Computed values

Task: estimate the DFT-r2SCAN result for the 17 O atoms (those within 4 Å of the defect) at an O vacancy with one H 3.0 Å away (charge -1; as H on metal; the missing O was bonded to 2 Ga and 2 Zn; the metals nearest to the vacant site are Ga at 1.1 Å, Ga at 1.7 Å, Zn at 2.5 Å, Ga at 3.2 Å and Zn at 3.4 Å) in amorphous Ga-Zn oxide (Ga:Zn = 2:1) (remark: not checked against measurements; a learned potential made the glass; metals trap two of the electrons; includes a lasting rearrangement of the glass; without the cell's charged background, about 0.2 eV higher per unit of positive charge).
Answer: average defect-induced change in the initial-state O 1s binding energy of the same atoms -0.06 eV

Q: What does DFT-r2SCAN give for the 12 O atoms (those within 4 Å of the defect) at an O vacancy (charge +2; the missing O was bonded to 1 In and 2 Ga; nearest metals Ga at 2.1 Å, In at 2.3 Å, Ga at 3.1 Å, Ga at 3.5 Å and In at 3.6 Å) in amorphous In-Ga-O with In:Ga = 1:5 (remark: not checked against measurements; a learned potential made the glass; without the cell's charged background, about 0.2 eV higher per unit of positive charge)?
A: The average defect-induced change in the initial-state O 1s binding energy of the same atoms is 0.36 eV.